Calculated properties

Fm-3m MgS(100) on P42/mnm SnO2(100) | r²SCAN+rVV10 with HSE06 band edges | VBM of the film relative to the substrate 2.74 eV | CBM of the film relative to the substrate 3.72 eV
hexagonal Hf(0001)/orthorhombic Sb2S3(100) | r²SCAN+rVV10 | shortest interfacial contact distance 2.46 Å | potential step due to the interface dipole 0.06 eV